Crystal; Space group; Theory; Heat of formation [eV per atom]
ScInSi2; P-3m1, #164; N12; -0.3
Li2Pb2Se3; C2/m, #12; PET-MAD-S 1.6 (machine-learned potential); -1.0